crystal; method; remark; Allen-Feldman thermal conductivity at 100 K [W/(m K)]; Allen-Feldman thermal conductivity at 150 K [W/(m K)]; Allen-Feldman thermal conductivity at 200 K [W/(m K)]; Allen-Feldman thermal conductivity at 250 K [W/(m K)]; Allen-Feldman thermal conductivity at 400 K [W/(m K)]; Allen-Feldman thermal conductivity at 500 K [W/(m K)]
Ge35Se30Te35 glass; r2SCAN+rVV10; "a learned potential made the glass; this method failed its lab check; its conductivities tend to be low"; 0.128; 0.134; 0.137; 0.138; 0.139; 0.140